## rhombohedral Al7La6 [No. 166]
DFT (PBEsol) results
bulk modulus B: 59 GPa

## tetragonal Ca2Mg5Y [No. 139], (1 0 0) surface, slab thickness = 5.3 Å
r²SCAN+D3(BJ)-ATM results
surface energy σ: 0.83 J/m^2

## orthorhombic Cd3Mg2STe4 [No. 44]
DFT (PBEsol) results
remark: doubtful: it relaxed to a cell whose proportions differ from the given one's by over 8%
V/N: 31.5 Å3/atom

## trigonal As2CaLaPd2 [No. 164]
PET-OMat-S (machine-learned potential) results
ΔEf: -1.12 eV atom⁻¹

## trigonal MgS3Y2 [No. 164], (11-20) surface, slab thickness = 7.6 Å
HSE06 hybrid DFT results
remark: doubtful: it includes the strain energy of another functional's geometry
surface energy σ: 1.03 J/m^2

## Mg4SnTe5 [Imm2]
vdW-DF2 results
remark: doubtful: it includes the strain energy of another functional's geometry
ΔEf: -0.82 eV atom⁻¹

## In5Ga2P3As4 [Cm], neutral As vacancy (site 2 of 4), 42-atom cell
r²SCANh results
remark: doubtful
calculated electronic gap between occupied and empty levels: 0.000 eV
total spin magnetic moment of the cell: 0.500 μ_B
largest local magnetic moment (spin contribution): 0.074 μ_B

## orthorhombic F7GaRbSc [No. 38]
r2SCAN meta-GGA results
mass density: 4.106 g/cm³
mean nearest-neighbour distance: 2.077 Å
lattice parameter a: 3.978 Å
cell length b: 6.360 Å
unit-cell edge length c: 10.65 Å
mean separation ⟨d⟩ between scandium and its 7 closest neighbors: 2.069 Å

## triclinic AlGaSe3TeZn [No. 1], neutral Zn antisite on the Ga site (Zn(Ga)), calculated in a cell of 35 atoms
DFT-LDA results
calculated largest spacing between adjacent energy levels near the Fermi level: 1.445 eV
calculated electronic gap between occupied and empty levels: 0.000 eV

## tetragonal Fe4PdPt4 [No. 139]
DFT (PBEsol) results
DOS within ~0.4 eV of EF: 1.007 states/eV per atom
spin polarisation of the electronic states near the Fermi level: -40.97 %
largest local magnetic moment (spin contribution): 2.900 μ_B
energy of mixing ΔE_mix (reference states: Fe4Pd5 and Fe4Pt5, both in space group I4/mmm): -3.428 meV per atom

## YNiSn [P31m], As substituting for Sn, 1 in 9
HSE06 hybrid DFT results
DOS within ~0.4 eV of EF: 0.279 states/eV per atom

## cubic AgMgPdZr [No. 216], (1 1 0) surface, slab thickness = 9.3 Å
HSE06 hybrid DFT results
calculated bandgap: 0.00 eV